First-principles data

Calculations on a (100) slab of AlCd2AgSe4 (I-42m, no. 121) (d_slab = 6.0 Å) with LDA yield an electron affinity (EA) of 4.70 eV.
With PET-OMAD-S (machine-learned potential), we obtain for neutral interstitial Zr in In5IrZr (P4/mmm, no. 123) (28-atom supercell, referenced to the pure elements) an E_f of 1.00 eV.